formula  space group  method  spontaneous magnetization [T]  spin polarisation P(E$_F$) [%]
Sc3IBr7  Cm  r2SCAN+rVV10  0.035  100